Simulation summary

crystal  system  functional  remark  result
amorphous InGaZnO4 with 6.9 OH per nm²  band of the bend of OH bonded to two Zn (the lower in wavenumber of 2 such; one mode per cell) at the reacting site after the step O-HfCl3* + H2O → O-HfCl2(OH)* + HCl (earlier: HfCl4 binds at O-H and loses Cl as HCl), 1.2 nm² cell  PBEsol  such values missed their lab check in r2SCAN+rVV10; one small patch, and a learned potential made the glass; other bonds also changed, which the equation doesn't show; the product may have lower forms; less sure, as it couples to atoms that were held  band position (harmonic approximation) 803 1/cm
bare Ru(0001) surface  band of the symmetric W-F stretch of F bonded to Ru and W (one mode per cell) at the reacting site before the step WF4* → WF3* + F* (earlier: WF6 dissociates at its bond to F, then the fragment gives F to the face), 1.0 nm² cell  r2SCAN+rVV10  such values missed their lab check in r2SCAN+rVV10  band position (harmonic approximation) 553 1/cm
bare Rh(111) surface  band of the antisymmetric C-H stretch of CH3 bonded to C (the 3rd highest in wavenumber of 3 such; one mode per cell) at the reacting site after the step ZnEt2 → ZnEt* + Et*, 1.0 nm² cell  r2SCAN+rVV10  such values missed their lab check in r2SCAN+rVV10; the product may have lower forms  band position (harmonic approximation) 2955 1/cm; anharmonic frequency (Morse estimate) 2813 1/cm; harmonic wavenumber ν̃ of the deuterated analogue (D instead of H) 2187 1/cm
β-Si₃N₄(0001) with NH₂ and NH coverages of 6.0 and 6.0 nm⁻²  band of the N-C stretch of CH2 bonded to C and N (mixed with the N-C stretch of CH3 bonded to N; the higher in wavenumber of 2 such; 3 modes per cell) at the reacting site after the step N-H* + Hf(NEtMe)4 → N-Hf(NEtMe)3* + HNEtMe, 1.5 nm² cell  PBEsol  such values missed their lab check in r2SCAN+rVV10; the product may have lower forms  intensity-weighted band centre (harmonic) 1148 1/cm